r²SCAN predicts that a sheet of MoSe2 (on the lattice of MoS2) has an electron affinity of 3.79 eV.
MACE-MPA-0 (machine-learned potential) gives PbSi<sub>5</sub>C<sub>4</sub>Ge<sub>2</sub> [R3, no. 146] a wavenumber of the lowest-lying optical phonon at the Brillouin zone centre (negative if imaginary) of 49.67 cm⁻¹.